compound, space group, system, method, result
CaAl4As4S, "Pmm2, No. 25", -, r²SCAN, V/N 23 Å^3/atom
rock salt tin monoarsenide, "Fm-3m, No. 225", without spin polarization, r2SCAN+rVV10, ΔHf -0.1 eV/atom